DFT results

## NbNiSi4 [R-3m]
DFT-PBE results
N(E) within ~0.2 eV of E_F: 0.387 states/eV per atom

## CeFeCoP2 [I-4m2]
DFT-PBE results
N(E) within ~0.2 eV of E_F: 1.254 states/eV per atom